First-principles data

r2SCAN+rVV10 gives Fe6 cluster on Cu(100) (most favorable stacked or standing-up configuration) a shortest intracluster Fe–Fe distance of 2.32 angstrom, a min. distance to a surface copper atom of 2.36 angstrom, a Q_Bader of the cluster of 1.01 e, a Σm_Hirshfeld over the cluster atoms (spin only) of 18.8 Bohr magnetons and a cluster–support adhesion energy, E_adh (gas-phase cluster fixed in the adsorbed geometry as reference, positive for binding) of 10.69 eV. RPBE gives a 4-atom Fe cluster on Co(0001) (lowest flat-lying form) a shortest intracluster Fe–Fe distance of 2.52 angstrom, a min. distance to a surface cobalt atom of 2.31 angstrom, a Q_Bader of the cluster of 0.59 e, a Σm_Hirshfeld over the cluster atoms (spin only) of 12.5 Bohr magnetons and a cluster–support adhesion energy, E_adh (gas-phase cluster fixed in the adsorbed geometry as reference, positive for binding) of 8.54 eV.